PBEsol predicts that BeK2O2 (I4/mmm, tetragonal) has a CBM effective mass of 0.49 m0.
r2SCAN predicts that VMg2O4 (C2/m, monoclinic) (remark: doubtful) has a CBM effective mass of 4.22 m0.
optPBE-vdW gives Ba4N2HCl (R-3m, rhombohedral) a CBM effective mass of 0.76 m0.
PBEsol predicts that TaAlSr2O6 (I4/m, tetragonal) has a CBM effective mass of 0.78 m0.
MS1 gives Ga2SnSi3O11 (P1) a CBM effective mass of 0.60 m0.
HSE06+D3(BJ) predicts that NbS2F2 (P-1, triclinic) has a CBM effective mass of 1.85 m0.
r2SCAN gives Zn2SiO4 (I-42m, tetragonal) a CBM effective mass of 0.37 m0.
PBEsol gives MgZn2SSe2 (Cmc21) a CBM effective mass of 0.15 m0.
PBEsol predicts that Zn3Ba3SbAs2H3 (R3, rhombohedral) has a CBM effective mass of 0.19 m0.
r²SCAN+D3(BJ) predicts that Cd6S5Se (P31m, trigonal) has a CBM effective mass of 0.15 m0.
PBEsol gives In3P2As (Imm2, orthorhombic) (remark: doubtful: the gap is so narrow that the bands may be inverted) a CBM effective mass of 0.02 m0.
PBEsol gives AgBa2O2F (R-3m, rhombohedral) (remark: doubtful) a CBM effective mass of 0.94 m0.
WC predicts that ZrLiNO (P-6m2, hexagonal) has a CBM effective mass of 0.53 m0.
optB88-vdW gives MgKCsSe2 (I-4m2, tetragonal) a CBM effective mass of 0.24 m0.
PBEsol gives ZnY4Se7 (Cm) a CBM effective mass of 0.56 m0.
PBEsol predicts that Ag4KCs3O4 (P1, triclinic) has a CBM effective mass of 1.47 m0.
LDA predicts that CsNO2 (C2, monoclinic) has a CBM effective mass of 3.11 m0.
r2SCAN predicts that TlCsBr2 (R-3m, rhombohedral) has a CBM effective mass of 0.47 m0.
r2SCAN gives Ag2CdGeSe4 (I-4) a CBM effective mass of 0.08 m0.
r2SCAN predicts that Ca6Se3S2 (C2/m) (remark: doubtful) has a CBM effective mass of 0.60 m0.
LDA gives Ag2Y2SeS3 (Cm, monoclinic) a CBM effective mass of 0.98 m0.
r2SCAN predicts that Al2InSc3N6 (P-3m1, trigonal) has a CBM effective mass of 0.50 m0.
r²SCAN+rVV10 predicts that Ga5P4Sb (R3m, rhombohedral) (remark: doubtful: the gap is so narrow that the bands may be inverted) has a CBM effective mass of 0.20 m0.
PBEsol predicts that MgHgZn2S4 (P3m1) has a CBM effective mass of 0.15 m0.